DFT results

formula & space group & case & functional & remark & result & measured \\
\hline
Cd1 Mg1 Te2 & #156 & - & GLLB-SC & - & electron effective mass m* 0.14 m₀ & - \\
As1 Mg3 P1 & #67 & [001] axis strained uniaxially by -2.4% & GGA-PBEsol & - & theoretical lowest direct bandgap 0.642 eV & - \\
Hf1 S4 Tl2 Zn1 & #12 & - & DFT-LDA & - & hole effective mass mh* harmonically averaged over directions 0.562 m₀ & - \\
Cl4 Na2 Ni1 & #141 & spins antiparallel between neighbouring (001) planes & r²SCAN & doubtful & average DOS within approximately ±0.4 eV of the Fermi level 0.401 states/eV per atom & - \\
Hg1 S2 Zn1 & #8 & biaxially strained by +0.75% in the (010) plane & r²SCAN & - & lattice parameter a 14.89 Å; b-axis length 3.936 Å; lattice constant c 9.694 Å; theoretical density 6.007 g/cm³; nearest-neighbor distance averaged over all atoms 2.419 Å; minimum first-shell coordination distance d_min of S 2.353 Å & - \\
Mo1 O6 W1 & #65 & - & r²SCAN & - & volume per atom 14.9 Å³ per atom & - \\
LiCuS2 & Pnnm & -3% biaxial strain in the (010) plane & vdW-DF2 & - & theoretical lowest direct bandgap 0.820 eV & - \\
cassiterite (SnO2) & - & - & DFT-LDA & - & theoretical bandgap 0.60 eV & band gap 3.5 eV (n-type electrode) \\
Al1 B5 Sb6 & #156 & - & GGA-PBEsol & - & theoretical bandgap 0.00 eV & - \\
Al2 Ga1 In1 O6 & #164 & - & SevenNet-l3i5 (machine-learned potential) & - & GH 86.11 GPa; Hill-averaged Young's modulus 224.6 GPa; stiffness matrix element C11 295.0 GPa; stiffness matrix element C12 165.1 GPa; stiffness matrix element C13 120.6 GPa; stiffness matrix element C33 315.9 GPa & - \\
PtCo2NiSi8 & C2/m & - & MACE-MPA-0 (machine-learned potential) & - & E_form -0.45 eV atom⁻¹ & - \\
anatase TiO2 & - & - & GFN1-xTB (tight binding) & - & GH 41.18 GPa; Hill-averaged Young's modulus 111.4 GPa; energy relative to the C2/m phase 76.28 meV/atom; Poisson's ratio from the Hill-averaged bulk and shear moduli 0.353; longitudinal sound speed in the polycrystalline material 6.454 km/s & TiO2 (phase not stated): Young's modulus 293 GPa, Poisson's ratio 0.28 (polycrystal, 298 K); TiO2 (rutile, P42/mnm): shear modulus 112.04 GPa (single crystal, 298 K, Hill average from single-crystal constants, ultrasonic pulse), longitudinal speed of sound 9.21 km/s (isotropic polycrystalline average) \\